Calculated properties

short-circuited HfN(111)/GaN(0001)/HfN(111) capacitor with a wurtzite film and Hf-terminated electrodes, film: 8 cation layers, single domain, electrodes: rock-salt HfN strained to film | LDA on r²SCAN+rVV10 geometries (remark: the same calculation in r2SCAN+rVV10 missed its lab check; an interface reacted; a band edge is near the Fermi level in r2SCAN+rVV10, so carriers may spill into the film; includes any change in the interface's bonding) | change in the interfacial barrier E_C − E_F on ferroelectric switching (P away from minus toward the electrode): 1.13 eV
shorted FeCAP made of (001)-oriented Pca21 Hf0.5Zr0.5O2 and Mo(110) electrodes, 8 cation planes thick, ordered alloy, bcc Mo strained to fit the film, abrupt single-domain model, polarization counted from cubic fluorite, with Ti in place of all the outermost cations at its top interface, at the top electrode | r²SCAN+rVV10 (remark: this method missed its lab check; includes any change in the interface's bonding) | change in the interfacial barrier E_C − E_F on ferroelectric switching (P away from minus toward the electrode): -0.72 eV | electron barrier for polarization away from the electrode minus that for polarization toward it, with the difference scaled to a thick film: -0.67 eV | eff. screening length: -0.054 Å
short-circuited VN(111)/Al0.67Sc0.33N(0001)/VN(111) capacitor with a wurtzite film and V-terminated electrodes, single-domain film of 8 cation layers, zigzag-chain ordering of the minority cation, abrupt interfaces, rocksalt VN coherently strained to the film | RPBE on r²SCAN+rVV10 geometries (remark: the same calculation in r2SCAN+rVV10 missed its lab check; an electrode reconstructed; includes any change in the interface's bonding) | change in the interfacial barrier E_C − E_F on ferroelectric switching (P away from minus toward the electrode): -0.73 eV
(0001)-oriented wurtzite AlN between shorted (111)-oriented aluminum electrodes, single-domain film of 6 cation layers, abrupt interfaces, fcc-Al coherently strained to the film | PBEsol with a finer k-mesh on r²SCAN+rVV10 geometries (remark: the same calculation in r2SCAN+rVV10 missed its lab check; the film is so thin that its interfaces distort its middle; an electrode reconstructed; includes any change in the interface's bonding) | change in the interfacial barrier E_C − E_F on ferroelectric switching (P away from minus toward the electrode): -0.09 eV
shorted FeCAP made of (111)-oriented Pca21 Hf0.5Zr0.5O2 and Ru(0001) electrodes, 6 cation planes thick, ordered alloy, hcp Ru strained to fit the film, abrupt single-domain model, polarization counted from cubic fluorite, with 1/2 O removed and 1/2 F added for each outermost cation at its top interface, at the top electrode | PBEsol on r²SCAN+rVV10 geometries (remark: the same calculation in r2SCAN+rVV10 missed its lab check; includes any change in the interface's bonding) | change in the interfacial barrier E_C − E_F on ferroelectric switching (P away from minus toward the electrode): -0.26 eV
short-circuited SrRuO3/BaTiO3/SrRuO3 (001) capacitor with a tetragonal P4mm film and RuO2-terminated electrodes, 17 cation planes thick, ending in BaO, cubic perovskite SrRuO3 strained to fit the film, abrupt single-domain model, with Ca in place of all the outermost cations at its top interface, at the top electrode | RPBE on r²SCAN+rVV10 geometries (remark: the same calculation in r2SCAN+rVV10 missed its lab check; sensitive to spin; a band edge may be pinned at the Fermi level; a band edge is near the Fermi level in r2SCAN+rVV10, so carriers may spill into the film; includes any change in the interface's bonding) | change in the interfacial barrier E_C − E_F on ferroelectric switching (P away from minus toward the electrode): 0.66 eV
(0001)-oriented wurtzite Al0.67Sc0.33N between shorted (111)-oriented platinum electrodes, monodomain ferroelectric 16 cation layers thick, fcc Pt strained to be commensurate with it, less abundant cation ordered into zigzag chains, sharp interfaces | r²SCAN+rVV10 (remark: this method missed its lab check; includes any change in the interface's bonding) | change in the interfacial barrier E_C − E_F on ferroelectric switching (P away from minus toward the electrode): -0.33 eV | electron barrier for polarization away from the electrode minus that for polarization toward it, with the difference scaled to a thick film: -0.32 eV | eff. screening length: -0.013 Å
shorted FeCAP made of (001)-oriented Pca21 Hf0.5Zr0.5O2 and Pt(111) electrodes, single-domain ordered-alloy film of 8 cation layers, abrupt interfaces, fcc-Pt coherently strained to the film, cubic fluorite as the polarization reference | LDA on r²SCAN+rVV10 geometries (remark: the same calculation in r2SCAN+rVV10 missed its lab check; the electrode is strained by up to 5.7%; an electrode reconstructed; includes any change in the interface's bonding) | change in the interfacial barrier E_C − E_F on ferroelectric switching (P away from minus toward the electrode): -0.11 eV
short-circuited TiN(111)/Al0.67Sc0.33N(0001)/TiN(111) capacitor with a wurtzite film and Ti-terminated electrodes, 8 cation planes thick, ordered alloy with zigzag chains of the rarer cation, at -1% biaxial strain, rock-salt TiN strained to fit the film, abrupt single-domain model | TASK on r²SCAN+rVV10 geometries (remark: the same calculation in r2SCAN+rVV10 missed its lab check; the electrode is strained by up to 6.5%; includes any change in the interface's bonding) | change in the interfacial barrier E_C − E_F on ferroelectric switching (P away from minus toward the electrode): -1.20 eV
a shorted capacitor of wurtzite Al0.67Sc0.33N (0001) between Mo(110) electrodes, 8 cation planes thick, ordered alloy with zigzag chains of the rarer cation, bcc Mo strained to fit the film, abrupt single-domain model, with 1 N added for each outermost cation at its top interface, at the top electrode | PBEsol on r²SCAN+rVV10 geometries (remark: the same calculation in r2SCAN+rVV10 missed its lab check; an electrode reconstructed; includes any change in the interface's bonding) | change in the interfacial barrier E_C − E_F on ferroelectric switching (P away from minus toward the electrode): 0.05 eV
a shorted capacitor of tetragonal (P4mm) PbTiO3 (001) between SrO-ended SrRuO3(001) electrodes, 17 cation planes thick, ending in TiO2, cubic perovskite SrRuO3 strained to fit the film, abrupt single-domain model, with Zr in place of all the outermost cations at its top interface, at the bottom electrode | TASK on r²SCAN+rVV10 geometries (remark: the same calculation in r2SCAN+rVV10 missed its lab check; sensitive to spin; a band edge is near the Fermi level in r2SCAN+rVV10, so carriers may spill into the film; carriers spilled into the film in r2SCAN+rVV10, so barriers and fields reflect a pinned band edge, not the interface; includes any change in the interface's bonding) | change in the interfacial barrier E_C − E_F on ferroelectric switching (P away from minus toward the electrode): 2.44 eV
a shorted capacitor of polar (Pca21) ZrO2 (001) between Ta-ended TaC(111) electrodes, 8 cation planes thick, rock-salt TaC strained to fit the film, abrupt single-domain model, polarization counted from cubic fluorite | r²SCAN+rVV10 (remark: this method missed its lab check; includes any change in the interface's bonding) | change in the interfacial barrier E_C − E_F on ferroelectric switching (P away from minus toward the electrode): -0.57 eV | electron barrier for polarization away from the electrode minus that for polarization toward it, with the difference scaled to a thick film: -0.50 eV | eff. screening length: -0.040 Å